According to LDA, BaAlBr₆ (space group No. 225) (at 3 GPa) has a density of states within about 0.2 eV of the Fermi level of 0.983 states/eV per atom.
According to HSE, HfFe₂In (space group No. 123) (on the lattice of TiFe2In) has a density of states within about 0.2 eV of the Fermi level of 0.333 states/eV per atom, a spin polarisation near the Fermi level of -15.41 % and a largest spin moment on one atom of 2.164 μB.
At the GGA-PBEsol level, CoCu₄In₃ (space group No. 156) shows a density of states within about 0.2 eV of the Fermi level of 0.565 states/eV per atom, a spin polarisation near the Fermi level of -43.35 % and a largest spin moment on one atom of 1.712 μB.
At the r²SCAN level, Ti2Ta5 (space group R-3m) shows a density of states within about 0.2 eV of the Fermi level of 1.587 states/eV per atom.
At the MS-PBEl level, Hf2VC2N (space group Imm2) (on the lattice of Hf2NbC2N) shows a density of states within about 0.2 eV of the Fermi level of 0.428 states/eV per atom.
At the r²SCAN level, TiZnSn (space group No. 194) shows a density of states within about 0.2 eV of the Fermi level of 0.629 states/eV per atom, a spin polarisation near the Fermi level of 38.84 % and a largest spin moment on one atom of 0.930 μB.
According to TASK, Cu₇Ag (space group No. 187) (-0.75% biaxial strain in the (10-10) plane) has a density of states within about 0.2 eV of the Fermi level of 0.301 states/eV per atom.
At the MS0 level, CoPt₃ (space group No. 129) shows a density of states within about 0.2 eV of the Fermi level of 1.357 states/eV per atom, a spin polarisation near the Fermi level of -20.97 % and a largest spin moment on one atom of 2.044 μB. As measured, CoPt3 (Cu3Au type, Pm-3m) has an ordered moment of 1.64 μB (for Co, atomically ordered).
According to GGA-PBEsol, Ni₇Zn₃ (space group No. 12) has a density of states within about 0.2 eV of the Fermi level of 0.968 states/eV per atom, a spin polarisation near the Fermi level of -33.22 % and a largest spin moment on one atom of 0.296 μB.
According to rSCAN, HfNi6Sb (space group P4/mmm) has a density of states within about 0.2 eV of the Fermi level of 0.460 states/eV per atom.
At the GGA-PBEsol level, TiNb₂ (space group No. 63) (-2% biaxial strain in the (100) plane) shows a density of states within about 0.2 eV of the Fermi level of 1.455 states/eV per atom, an energy relative to the unstrained cell of 9.213 meV/atom and a mean in-plane stress, positive in tension of -4.434 GPa.
According to r²SCAN, La3YIn4 (space group P4/mmm) has a density of states within about 0.2 eV of the Fermi level of 0.471 states/eV per atom.
At the HSE12s level, Al2V3Mo2 (space group R-3m) shows a density of states within about 0.2 eV of the Fermi level of 0.522 states/eV per atom.
At the r²SCAN level, NbS (space group P-6m2) (+0.75% biaxial strain in the (0001) plane) shows a density of states within about 0.2 eV of the Fermi level of 0.614 states/eV per atom, a mean Fermi velocity of 5.636 10⁵ m/s, an energy relative to the unstrained cell of 1.910 meV/atom and a mean in-plane stress, positive in tension of 2.420 GPa.
At the r²SCAN+SOC level, Zn₂GaMg (space group No. 51) (+2% uniaxial strain along [001], other dimensions held) shows a density of states within about 0.2 eV of the Fermi level of 0.301 states/eV per atom.
According to vdW-DF-cx, Ni₂AsI (space group No. 160) (at 1 GPa) has a density of states within about 0.2 eV of the Fermi level of 1.077 states/eV per atom and a mean Fermi velocity of 2.664 10⁵ m/s.
According to optB88-vdW, NiCuAl₂ (space group No. 44) has a density of states within about 0.2 eV of the Fermi level of 0.376 states/eV per atom and a mean Fermi velocity of 6.819 10⁵ m/s.
At the LDA level, RhNi₇ (space group No. 225) shows a density of states within about 0.2 eV of the Fermi level of 1.761 states/eV per atom, a spin polarisation near the Fermi level of -51.74 %, a shear modulus (Hill average) of 116.1 GPa, a Young's modulus (Hill average) of 302.5 GPa, an elastic constant C11 of 354.1 GPa and an elastic constant C12 of 207.2 GPa.
At the r²SCAN level, CsRbRhCl₄Br₂ (space group No. 119) shows a density of states within about 0.2 eV of the Fermi level of 0.665 states/eV per atom, a spin polarisation near the Fermi level of -94.36 % and a largest spin moment on one atom of 0.561 μB.
According to GGA-PBEsol, Hf₂Rh₃ (space group No. 139) has a density of states within about 0.2 eV of the Fermi level of 0.602 states/eV per atom.
At the GGA-PBEsol level, infinite-layer SrCuO₂ (space group No. 123) shows a density of states within about 0.2 eV of the Fermi level of 0.180 states/eV per atom and a mean Fermi velocity of 6.703 10⁵ m/s.
At the r²SCAN level, Ti₂MoGe₂Si₄ (space group No. 21) (+1.5% biaxial strain in the (100) plane) shows a density of states within about 0.2 eV of the Fermi level of 0.302 states/eV per atom, an energy relative to the unstrained cell of 7.861 meV/atom and a mean in-plane stress, positive in tension of 5.715 GPa.
According to r²SCAN+rVV10, WCo₂Ni (space group No. 123) (+2.4% uniaxial strain along [001]) (remark: doubtful: the average over energy may be far from the value at the Fermi level itself, and can even change the other way) has a density of states within about 0.2 eV of the Fermi level of 0.535 states/eV per atom.
At the HSEsol level, PtAg₂Au₂ (space group No. 8) (on the lattice of PtCd2Ag2) shows a density of states within about 0.2 eV of the Fermi level of 0.252 states/eV per atom.
At the optPBE-vdW level, Ti₂AlC MAX phase shows a density of states within about 0.2 eV of the Fermi level of 0.359 states/eV per atom.
At the optB86b-vdW level, Ti5Co4Al (space group P4/mmm) shows a density of states within about 0.2 eV of the Fermi level of 1.033 states/eV per atom, a spin polarisation near the Fermi level of 12.66 % and a largest spin moment on one atom of 0.570 μB.
At the TPSS level, TiIr (space group No. 123) shows a density of states within about 0.2 eV of the Fermi level of 0.994 states/eV per atom and a mean Fermi velocity of 4.227 10⁵ m/s.
According to AM05, PdZn₄ (space group No. 71) (on the lattice of PdCu4) has a density of states within about 0.2 eV of the Fermi level of 0.265 states/eV per atom.
According to HSE, Mg₃Cu₄Ga (space group No. 139) has a density of states within about 0.2 eV of the Fermi level of 0.189 states/eV per atom, a shear modulus (Hill average) of 46.66 GPa, a Young's modulus (Hill average) of 116.5 GPa, an elastic constant C11 of 156.6 GPa, an elastic constant C12 of 22.59 GPa and an elastic constant C13 of 59.88 GPa.
At the GGA-PBEsol level, HfNiAl (space group No. 189) (-3.6% uniaxial strain along [1-100], other dimensions held) shows a density of states within about 0.2 eV of the Fermi level of 0.435 states/eV per atom and a uniaxial stress, positive in tension of -9.780 GPa.
According to mBEEF, FeTi₂Si₂ (space group No. 12) has a density of states within about 0.2 eV of the Fermi level of 0.494 states/eV per atom.
At the GGA-PBEsol level, Zr₄Cu₃ (space group No. 139) shows a density of states within about 0.2 eV of the Fermi level of 0.630 states/eV per atom.